[PET-OMat-S (machine-learned potential)] Cr₅NiSe₈ (space group P2/m, monoclinic): lowest q = 0 optical phonon frequency ν_opt (minus sign if imaginary) = 48.39 cm^-1
[LDA] F (space group Fmmm, orthorhombic), at 2 GPa: electron band mass = 0.88 m_e
[HSE06+D3(BJ)] AgGaCl₄ (space group P1̄, triclinic): calculated Eg^dir = 4.656 eV
[HISS] NiPd₄In (space group Cmmm, orthorhombic) (remark: doubtful: it relaxed to a cell whose proportions differ from the given one's by over 8%): volume = 15.2 Å³/atom
[vdW-DF-cx] Ag₅Al₄ (space group Immm, orthorhombic): electronic density of states near the Fermi level (within about 0.2 eV) = 0.357 states/eV per atom
[r2SCAN] Ba₆Bi₃N₂ (space group I4/mmm, tetragonal): electronic density of states near the Fermi level (within about 0.4 eV) = 1.194 states/eV per atom, GH = 9.65 GPa, Young's modulus E in the Hill approximation = 26.12 GPa, elastic stiffness constant C11 = 36.62 GPa, elastic stiffness constant C12 = 27.97 GPa, elastic stiffness constant C13 = 23.58 GPa
[PBEsol] K2Ti4O9 (space group C2/m) (remark: doubtful): hole effective mass (harmonic mean over directions) = 4.725 m_e
[DD-r2SCANH] C₂₀H₁₆Br₂ (space group P1̄, triclinic), at 3 GPa: calculated Eg^dir = 5.233 eV
[PET-MAD-S 1.6 (machine-learned potential)] SrGeF₆ (space group R3̄m, rhombohedral) (remark: without LO-TO splitting): ω_max(Γ) = 638 cm^-1
[r2SCAN] In₃Al₂N₃P₂ (space group Cm, monoclinic): E_f = -0.47 eV/atom
[SOGGA] SmBi2O4Cl (space group P4/mmm): electronic density of states near the Fermi level (within about 0.2 eV) = 0.752 states/eV per atom, spin polarisation near the Fermi level = 99.28 %, highest spin moment of any atom = 4.974 μ_B
[r2SCAN] SrSnF₆ (space group R3̄m, rhombohedral) (remark: doubtful: the cell is unstable against strain in DFT): elastic stiffness constant C44 = 16.99 GPa, VRH Poisson's ratio = 0.384, vL (polycrystal) = 4.230 km s⁻¹, aggregate shear-wave velocity VS = 1.837 km s⁻¹, elastic Debye temperature θD = 258.0 K
[HSE06] MoAl₂ (space group I4/mmm, tetragonal): volume = 15.2 Å³/atom
[HSE06] CaSnCl₄ (space group C2/m, monoclinic): calculated Eg^dir = 3.956 eV
[HSE06] YLuC₃N₆ (space group Cm, monoclinic): calculated Eg^dir = 3.847 eV, median ħω of optical transitions = 8.326 eV
[HSE06] Ge4SeTe3 (space group Pmc21), +3% biaxial strain in the (001) plane, other dimensions held: calculated band-gap energy = 0.84 eV